Computed values

formula  symmetry  system  functional  result
NbSi₄Ti  No. 51  -1.5% biaxial strain in the (001) plane  LAK  density of states within about 0.4 eV of the Fermi level 0.315 states/eV per atom
Si7C3Ge4  Imm2  at 5 GPa  LDA  density of states within about 0.4 eV of the Fermi level 0.112 states/eV per atom
C₂Mn₅  No. 15  +3% biaxial strain in the (001) plane  r²SCAN  density of states within about 0.4 eV of the Fermi level 1.103 states/eV per atom
C₅Ta₈  No. 166  +3% uniaxial strain along [0001]  r²SCAN  density of states within about 0.4 eV of the Fermi level 0.413 states/eV per atom; energy relative to the unstrained cell 11.26 meV/atom; uniaxial stress, positive in tension 9.263 GPa
CHfN₅Zr₅  No. 156  -  PBEsol  density of states within about 0.4 eV of the Fermi level 0.293 states/eV per atom
Ge₂Sn  No. 156  -2.25% biaxial strain in the (0001) plane, other dimensions held  LDA  density of states within about 0.4 eV of the Fermi level 0.158 states/eV per atom
lithium niobite  No. 156  at 2 GPa  rev-vdW-DF2  density of states within about 0.4 eV of the Fermi level 0.266 states/eV per atom
Zr8CN7  C2/m  +1.2% uniaxial strain along [100]  PBE  density of states within about 0.4 eV of the Fermi level 0.314 states/eV per atom; energy relative to the unstrained cell 1.780 meV/atom; uniaxial stress, positive in tension 4.058 GPa
N₃Nb₂Ti  No. 123  +1.12% shear strain between [110] and [001]  LDA  density of states within about 0.4 eV of the Fermi level 0.462 states/eV per atom
MgMn₂S₄  No. 227  -3% uniaxial strain along [110]  LDA  density of states within about 0.4 eV of the Fermi level 0.655 states/eV per atom; spin polarisation near the Fermi level -86.95 %; largest spin moment on one atom 1.946 μB; energy relative to the unstrained cell 3.882 meV/atom; uniaxial stress, positive in tension -2.485 GPa
CGe₂Si  No. 25  -  PBE  density of states within about 0.4 eV of the Fermi level 0.134 states/eV per atom
Al₈Cu₄Lu  No. 139  +0.5% biaxial strain in the (001) plane  PBE  density of states within about 0.4 eV of the Fermi level 0.277 states/eV per atom; energy relative to the unstrained cell 0.432 meV/atom; mean in-plane stress, positive in tension 1.074 GPa